Task: estimate the HSE06 on r2SCAN+rVV10 geometries result for rock salt-type GaN:Sc (25% of cations) (stress-free, one quasi-random Ga36Sc12N48 cell) (remark: the same calculation in r2SCAN+rVV10 missed its lab check).
Answer: energy relative to the wurtzite phase 520.8 meV per formula unit

Task: estimate the LDA result for zinc blende AlN with B on 8.33% of the cation sites (stress-free, one quasi-random Al44B4N48 cell) (remark: not checked against measurements).
Answer: energy relative to the wurtzite phase 33.0 meV per formula unit

Task: estimate the HSE06 on r2SCAN+rVV10 geometries result for Zn/Hf co-substituted AlN in the layered hexagonal phase, kept flat, with cation-site fractions of 12.5% and 12.5%, respectively (stress-free, one quasi-random Al36Zn6Hf6N48 cell) (remark: not checked against measurements).
Answer: energy relative to the wurtzite phase 162.4 meV per formula unit

Task: estimate the LDA result for In-substituted Ga0.75Sc0.25N in the layered hexagonal phase, kept flat, with In at 16.7% cation-site occupancy (stress-free, one quasi-random Ga28Sc12In8N48 cell) (remark: not checked against measurements).
Answer: energy relative to the wurtzite phase 230.7 meV per formula unit

Task: estimate the PBEsol result for layered hexagonal (held flat) AlN with Be on 6.25% of the cation sites and compensating vacancies on 2.08% of the N sites (stress-free, one quasi-random Al45Be3N47 cell) (remark: not checked against measurements).
Answer: energy relative to the wurtzite phase 154.2 meV per formula unit

Q: What does HSE06 on r2SCAN+rVV10 geometries give for Y-substituted Al0.67Sc0.33N in the layered hexagonal phase, kept flat, with Y at 2.08% cation-site occupancy (stress-free, one quasi-random Al31Sc16YN48 cell) (remark: not checked against measurements)?
A: The energy relative to the wurtzite phase is 75.9 meV per formula unit.

Q: What does r2SCAN+rVV10 give for Sc-substituted AlN in the layered hexagonal phase, kept flat, with Sc at 45.8% cation-site occupancy (stress-free, one quasi-random Al26Sc22N48 cell) (remark: not checked against measurements)?
A: The energy relative to the wurtzite phase is 22.2 meV per formula unit.

Q: What does r2SCAN give for rock-salt AlN co-doped with 12.5 at.% Be and 12.5 at.% Si (cation basis) (stress-free, one quasi-random Al36Be6Si6N48 cell) (remark: the same calculation in r2SCAN+rVV10 missed its lab check)?
A: The energy relative to the wurtzite phase is 449.5 meV per formula unit.

Q: What does PBEsol give for B3-type Zn0.67Mg0.33O:Y with cation-site occupancies of 8.33% Y and 4.17% compensating vacancies (stress-free, one quasi-random Zn26Mg16Y4O48 cell) (remark: not checked against measurements)?
A: The energy relative to the wurtzite phase is 24.9 meV per formula unit.

Task: estimate the LDA result for rock salt AlN with Sc on 50% of the cation sites (stress-free, one quasi-random Al24Sc24N48 cell) (remark: the same calculation in r2SCAN+rVV10 missed its lab check).
Answer: energy relative to the wurtzite phase -178.4 meV per formula unit

Task: estimate the r2SCAN+rVV10 result for rock salt AlN with Zn on 12.5% of the cation sites and Mo on 4.17% of the cation sites (stress-free, one quasi-random Al40Zn6Mo2N48 cell) (remark: this method missed its lab check).
Answer: energy relative to the wurtzite phase 304.8 meV per formula unit

Q: What does r2SCAN give for Lu-substituted Ga0.75Sc0.25N in the layered hexagonal phase, kept flat, with Lu at 16.7% cation-site occupancy (stress-free, one quasi-random Ga28Sc12Lu8N48 cell) (remark: not checked against measurements)?
A: The energy relative to the wurtzite phase is 165.0 meV per formula unit.